Computed values

Compound, Case, Theory, Remark, Li effective coordination number, Maximum Li displacement from the ideal position [Å], Mean bond distance around Nb [Å], d_min of Nb bonds [Å], Nb effective coordination number, Maximum Nb displacement from the ideal position [Å]
16-formula-unit rock-salt MgO supercell with 2 Nb_Mg and 6 Li_Mg, "lowest arrangement found, stress-free, space group Fmmm", r2SCAN+rVV10, not checked against measurements, 5.3, 0.21, 1.960, 1.904, 5.1, 0.22